Simulation summary

reaction Si2H6* → 2 SiH3* on Ni-terminated δ-Ni2Si(100) (axes b < a < c) precovered with 5.7 Cl per nm², slab cell with a surface area of 1.05 nm² by harmonic transition-state theory on rev-vdW-DF2 (remark: this method missed its lab check on clean surfaces' barriers; the layer rearranges into a higher form than its reference, and a lower one may exist; it may split as it lands; a lower path, on which other bonds change too, may exist) -> log10(k$_f$/s⁻¹) at 200 °C 1.7, log10(k$_f$/s⁻¹) at 300 °C 3.5, log10(k$_f$/s⁻¹) at 400 °C 4.8
cluster of 2 Cu atoms on adsorbate-free Ge(100) in the p(2×2) buckled-dimer reconstruction, lowest-energy geometry found, no chemical reaction with the support by rev-vdW-DF2 (remark: the same calculation in r2SCAN+rVV10 missed its lab check; an atom lies within the surface; the lowest form lies wholly beneath the top layer) -> cluster binding energy per atom vs. separated adatoms on the surface (positive = bound) -0.10 eV, energy cost of splitting off one atom as an isolated adatom -0.20 eV
SiCl$_3$OC(CH$_3$)(CHC(CH$_3$)(O))* → acac* + SiCl$_3$* step on ScSi(010) (Sc/Si termination, axes c < a < b), acac: acetylacetonate by r²SCAN+rVV10//rev-vdW-DF2 (remark: the same calculation in rev-vdW-DF2 missed its lab check; a lower, chelated state may have been missed; the path may rise further; it probably has a faster way to split; only an estimate, as no saddle converged) -> energy barrier for the surface reaction from the adsorbed initial state 0.08 eV
surface reaction SiH$_2$I$_2$* → SiH$_2$I* + I* on CsCl-type RuSi (110), Ru/Si-terminated, carrying 14.4 Si per nm² beforehand, slab cell with a surface area of 0.97 nm² by rev-vdW-DF2 (remark: not checked against measurements; the surface itself rearranges) -> reaction energy relative to isolated adsorbed species, without coadsorbate interactions -0.68 eV
CHOH on Mo(321) with 7.2 preadsorbed Cl atoms per nm², slab cell with a surface area of 1.11 nm² by r²SCAN+rVV10//rev-vdW-DF2 (remark: the same calculation in rev-vdW-DF2 missed its lab check on clean surfaces) -> formation energy taking CH$_4$(g), H$_2$O(g) and H$_2$(g) as reference states 1.31 eV, coverage-induced change in adsorption energy from the clean surface (positive if weaker) 0.28 eV
bare TiN(100), Cl atom (in Cl3Si; bonded to Si, and to Ti of the surface; one of 2 alike) of the adsorbed product of the step SiCl3* → SiCl2* + Cl* (earlier: Si2Cl6 dissociates at its bond to SiCl3; SiCl3 = trichlorosilyl), coverage 0.86 per nm² by PBEsol ΔSCF on r²SCAN+rVV10 geometries (remark: not checked against measurements; the program warned about the relaxation's electronic state; the product may have lower forms) -> ΔBE(Cl 2p3/2) vs. Cl bonded to Si in Si$_2$Cl$_6$(g) (adsorbate-free surface work function Φ added) -3.84 eV
PbZrO3 (space group Pbam), Se on O's site, on the 4f site with 2 Zr neighbours at a mean 2.05 Å by r²SCAN with HSE06 band edges (remark: an unsure finite-size correction; a lower state may be missing; such peaks were too low in GaN) -> peak photon energy emitted if electron capture by the +6 charge state is radiative 1.63 eV
Cu (space group No. 225), ordered alloy with gold at a site fraction x = 1/16 on the copper sublattice, neutral Cu$_{15}$Au cell of space group Im-3m, uniaxial tension along [110], other stress components relaxed by RPBE -> σ$_{true}$ at 1% tensile strain 1.06 GPa, σ$_{true}$ at 2.5% tensile strain 2.39 GPa, σ$_{true}$ at 5% tensile strain 3.64 GPa, σ$_{true}$ at 6.2% tensile strain 3.92 GPa, σ$_{true}$ at 7.5% tensile strain 4.00 GPa, σ$_{true}$ at 8.8% tensile strain 3.94 GPa
Se at the coincidence interface between Cu(111) and bcc Ta(110), areal solute density 1/0.78 nm⁻², commensurate 14:10 surface cells, θ = 10.2°, ε(Ta) = 3.1%, -2.7% by r2SCAN (remark: this method missed its lab check; an idealized interface, with no sites tried inside the Ta; the conductor would break within itself first) -> free-surface minus interface segregation energy per solute atom (Rice-Wang, negative = embrittling), with the solute on the Cu fracture surface -1.48 eV, change in ideal work of separation per area, solute remaining on the Cu surface -0.31 J/m2
GaN, Sn–H complex (Sn$_{\mathrm{Ga}}$–H$_{\mathrm{i}}$), spin state with total moment 1 μB for defect charge +1 and 0 μB for defect charge 0, metastable form of the defect at charge +1 by DD-r²SCAN (remark: one charge is never the lowest (negative U); from an extrapolated curve; such barriers missed their lab check, and real ones can be far lower) -> classical electron-capture energy barrier from the crossing of the configuration-coordinate curves, initial charge +1 0.24 eV
interstitial O in amorphous In-Ga-Zn-O with an In:Ga:Zn atomic ratio of 2:1:3, at a site where it rests at charge 0 as a peroxide ion, with O bonded to Zn at 1.95 Å, Zn at 2.13 Å, In at 2.24 Å, and O bonded to Zn at 2.02 Å, Ga at 2.16 Å, Zn at 2.47 Å, Fermi level at the conduction band minimum, against ½O2 by HSE06 (relaxed in HSE06) (remark: a learned potential made the glass; not checked against measurements, and a related check on crystals missed; one site in one model) -> formation energy in charge state -2 -0.89 eV
protonolysis reaction Co(CH$_2$CHCH$_2$)(CO)$_3$(g) + H$_2$O$_2$(g) → Co(OOH)(CO)$_3$(g) + CH$_3$CHCH$_2$(g) by transition-state theory with Eckart tunneling on r²SCAN-D4//ωB97X-D3(BJ) (remark: the same calculation in ωB97M-V missed its lab check on rates; needs a change of spin, so may be far slower; another path, which needs no crossing of spins, may set the rate) -> log10 k (k in cm³ molecule⁻¹ s⁻¹, 100 °C, triplet path, high-pressure limit) -31.4, log10 k (k in cm³ molecule⁻¹ s⁻¹, 200 °C, triplet path, high-pressure limit) -27.4, log10 k (k in cm³ molecule⁻¹ s⁻¹, 300 °C, triplet path, high-pressure limit) -24.8, log10 k (k in cm³ molecule⁻¹ s⁻¹, 400 °C, triplet path, high-pressure limit) -22.9